Within LAK on r2SCAN geometries, an O atom (neighbours Zn at 1.94 Å (which has 3 O), Zn at 1.97 Å (3 O), Zn at 2.01 Å (4 O), Zn at 2.06 Å (4 O); 3.24 Å from the defect) at an O vacancy (charge 0; the missing O was bonded to 2 In and 2 Zn; nearest metals In at 1.3 Å, Zn at 2.1 Å, In at 2.4 Å, Zn at 3.1 Å and Zn at 3.1 Å) in amorphous 2:1:3 indium-gallium-zinc oxide (remark: such values missed their lab check; a learned potential made the glass) is found to have an oxygen-17 quadrupolar coupling C_Q of -2.90 MHz and an EFG asymmetry parameter η of 0.28.